sulfuryl difluoride [P4_12_12] by a fit to the RPA's screening (on r2SCAN's bands) → screening wave vector 1.44 Å⁻¹
Pb16O15S [P1], no spin by HSE06+D3 → computed bandgap energy 2.70 eV
Cd2TiO4 [Fd-3m], (100) facet by r2SCAN meta-GGA → VBM depth below vacuum 6.89 eV
HfSn3O8 [P2] by r2SCAN meta-GGA → net magnetization 0.00 Bohr magnetons per atom